Computed values

At the rev-vdW-DF2 level, monoclinic ordered CuSn0.5Si0.5O2 [Cm] shows a mean bond length between the Si site and its 2 nearest neighbours of 1.699 angstrom.